DFT results

The 193Ir Mössbauer spectrum of CaIrPtAl2 (P4/nmm) was studied in r2SCAN meta-GGA, where its Ir Mössbauer ΔEQ equals 4.74 mm/s, its main component Vzz of the EFG tensor at Ir equals 30.8 ×10²¹ V/m² and its EFG asymmetry (Ir) equals 0.00.
The 197Au Mössbauer resonance in Au1 Sc2 Zn3 (No. 25) was studied in r2SCAN meta-GGA, where its Au Mössbauer ΔEQ equals 4.17 mm/s, its main component Vzz of the EFG tensor at Au equals 39.3 ×10²¹ V/m² and its EFG asymmetry (Au) equals 0.01.
The 193Ir Mössbauer resonance in Ir1 Ni2 Zn3 (No. 164) was studied in r2SCAN meta-GGA, where its Ir Mössbauer ΔEQ equals -0.25 mm/s, its main component Vzz of the EFG tensor at Ir equals -1.63 ×10²¹ V/m² and its EFG asymmetry (Ir) equals 0.00.
Ba3 Ir1 Lu1 O9 Ru1 (No. 186) was studied in r2SCAN meta-GGA, where its EFG asymmetry (Ru) equals 0.15.
Mo5CrGa2 (P-4m2) was studied in r2SCAN meta-GGA, where its mean spins by Hirshfeld partitioning (Cr) equals 1.64 μB.
Within HSE06 + spin-orbit coupling, Cu1 Ga1 Te2 (No. 156) is found to have an a-axis electrical conductivity per relaxation time σ/τ of the undoped material at 300 K of 5.6 ×10¹⁸ per Ω m s, an a-axis electrical conductivity per relaxation time σ/τ of the undoped material at 600 K of 9.4 ×10¹⁸ per Ω m s, an a-axis electrical conductivity per relaxation time σ/τ of the undoped material at 900 K of 15 ×10¹⁸ per Ω m s, an undoped electrical conductivity over relaxation time along the c axis at 300 K of 5.3 ×10¹⁸ per Ω m s, an undoped electrical conductivity over relaxation time along the c axis at 600 K of 7.9 ×10¹⁸ per Ω m s and an undoped electrical conductivity over relaxation time along the c axis at 900 K of 10 ×10¹⁸ per Ω m s.
Bi2 Mg1 Mn1 O6 (No. 146) was studied in r2SCAN + spin-orbit coupling, where its magnetocrystalline anisotropy energy per unit volume equals 0.090 MJ/m³ and its magnetocrystalline anisotropy (MCA) equals 0.067 meV per magnetic atom.
Ge1 Ir1 Sr1 (No. 194) was studied in r2SCAN meta-GGA, where its magnitude of CQ(Ir) equals 263 MHz and its highest nuclear quadrupole resonance frequency of iridium equals 131 MHz.
Within r2SCAN + spin-orbit coupling, Fe2 Ni3 Pd4 (No. 12) is found to have a μ_orb of Fe (spins ∥ [0.71 0 1]) of 0.059 μ_B and a μ_orb of Fe (spins ∥ [1 0 −4]) of 0.058 μ_B.
Au3 Ir1 Sn4 Sr2 (No. 115) was studied in r2SCAN meta-GGA, where its magnitude of CQ(Ir) equals 62.1 MHz and its highest nuclear quadrupole resonance frequency of iridium equals 31.0 MHz.
Within r2SCAN meta-GGA, Np2 O7 Rb2 Tl1 (No. 5) is found to have a heat of formation of -2.63 eV per atom.
O7 Pd1 S2 (No. 14) (at 300 K) was studied in r2SCAN meta-GGA, where its median mean free path of heat-carrying phonons equals 33 nm and its thermal-conductivity-weighted median phonon lifetime equals 12 ps.
Within r2SCAN with HSE06 band edges, S_{N} in cubic spinel Ge3N4 (in equilibrium with the phases into which the crystal would decompose) (remark: further charges may be stable) is found to have a formation energy in the +1 charge state with the Fermi level at the valence band maximum of 0.78 eV.
Within r2SCAN with HSE06 band edges, Nb_{Li} in ferroelectric LiNbO3 (in the growth that favours it most) (remark: further charges may be stable) is found to have a formation energy in the +4 charge state with the Fermi level at the valence band maximum of -14.69 eV, a formation energy in the +3 charge state with the Fermi level at the valence band maximum of -10.75 eV and a formation energy in the +2 charge state with the Fermi level at the valence band maximum of -6.76 eV.
RbMnCl3·2H2O (P-1) was studied in r2SCAN + spin-orbit coupling, where its magnetocrystalline anisotropy energy per unit volume equals 0.059 MJ/m³ and its magnetocrystalline anisotropy (MCA) equals 0.066 meV per magnetic atom.
Within r2SCAN meta-GGA, Al2CO (I-42d) is found to have a max. EO coefficient rij of 0.64 pm/V, a maximum electro-optic figure of merit n³r of 7.38 pm/V and a max. EO figure of merit n³r/εr (εr parallel to the field) of 0.68 pm/V.
Within r2SCAN meta-GGA, Ca1 La1 (No. 164) is found to have a main component Vzz of the EFG tensor at Ca of -0.36 ×10²¹ V/m², an EFG asymmetry (Ca) of 0.00, a magnitude of CQ(Ca) of 0.351 MHz, a highest nuclear quadrupole resonance frequency of calcium of 0.075 MHz, a main component Vzz of the EFG tensor at La of -0.47 ×10²¹ V/m² and an EFG asymmetry (La) of 0.00.
B2 Hf3 Ir5 (No. 127) was studied in HSE06 + spin-orbit coupling, where its undoped thermopower S at 300 K with relaxation time inversely proportional to the DOS equals 0 uV/K, its undoped thermopower S at 600 K with relaxation time inversely proportional to the DOS equals 0 uV/K and its undoped thermopower S at 900 K with relaxation time inversely proportional to the DOS equals -1 uV/K.
Within r2SCAN meta-GGA, Ir1 Mg2 Zn6 (No. 136) is found to have a magnitude of CQ(Ir) of 66.5 MHz and a highest nuclear quadrupole resonance frequency of iridium of 35.6 MHz.
Within r2SCAN + spin-orbit coupling, Al3 Mn2 Ti3 (No. 71) is found to have an orbital magnetic moment of manganese with spins along the b axis of 0.009 μ_B and an orbital moment of Mn for a-axis magnetisation of 0.010 μ_B.
the cubic CdTe(111)B/tetragonal BaTe3(100) heterojunction was studied in r2SCAN+rVV10 with HSE06 band edges, where its valence band lineup (CdTe measured from BaTe3) equals 0.03 eV and its conduction band lineup (CdTe measured from BaTe3) equals -0.05 eV.
Within r2SCAN meta-GGA, Fe1 Ta6 W1 (No. 139) is found to have a mean spins by Hirshfeld partitioning (Fe) of 1.70 μB.
Cu4 Mo5 O17 (No. 2) was studied in r2SCAN + spin-orbit coupling (remark: The undoped crystal's own electrons and holes change the coefficient by 10 μV/K or more up to 10¹⁸ per cm³ at 600 K and up to 10²⁰ at 900 K, and the second set's often at heavier doping and lower temperature too. Those values, of which some even have their sign reversed, hang on the gap, and on giving electrons and holes the same relaxation time. r2SCAN usually makes a gap too narrow. HSE06 gives these bands a gap of 1.65 eV; The holes are so heavy that they may hop rather than move in bands, which the calculation assumes), where its intrinsic conductivity normalised by the relaxation time τ at 900 K equals 0.024 ×10¹⁸ per Ω m s.
Ag_{i} in O-Zr-Al glass (18.2 at.% Zr and 18.2 at.% Al, balance O) (mean over sites, Fermi level at the valence band's top, against fcc Ag) was studied in r2SCAN meta-GGA (remark: the same calculation in HSE06 failed its lab check; a learned potential made the glass), where its ΔEf (charge state +3) equals 0.06 eV, its ΔEf (charge state +2) equals -0.05 eV, its ΔEf (charge state +1) equals 0.09 eV, its ΔEf (charge state 0) equals 3.47 eV and its ΔEf (charge state -1) equals 6.57 eV.